{"formula": "conversion of adsorbed CCHCHCHC and adsorbed oxygen into adsorbed CCHCCHC and adsorbed OH on Ru(0001)", "xc": "r2SCAN+rVV10//rev-vdW-DF2", "remark": "not checked against measurements", "reaction energy (each species adsorbed separately) [eV]": 1.37}
{"formula": "amorphous SiO2 with 4.1 OH per nm²", "case": "reaction [C4H9O3P]H* + Ru(EtCp)(dmpd) → [C4H9O3P]Ru(EtCp)* + Hdmpd (Ru(EtCp)(dmpd) = (2,4-dimethylpentadienyl)(ethylcyclopentadienyl)ruthenium) at a full inhibitor layer of butylphosphonic acid (bound by BuPO3H2 + OH* → PC4H10O3* + H2O; 3.4 per nm²), 1.45 nm² cell", "xc": "HSE06-D3(BJ)//r2SCAN+rVV10", "remark": "not checked against measurements; one patch of a glass that a learned potential made; the separated products may be too high; the slab has a lower form", "reaction energy (from the separated reactants to the separated products) [eV]": 1.17}
{"formula": "elementary step CH3CH2CH2CH3* + * → CH3CH2CH2CH2* + H* on θ-CuAl2(001) with Al termination", "xc": "RPBE//rev-vdW-DF2", "remark": "not checked against measurements", "reaction energy (each species adsorbed separately) [eV]": 0.47}
{"formula": "CH3NH2(ads) → CH3(ads) + NH2(ads) on Mo3Si(110) with Si termination", "xc": "rev-vdW-DF2", "remark": "not checked against measurements", "reaction energy (each species adsorbed separately) [eV]": -0.45}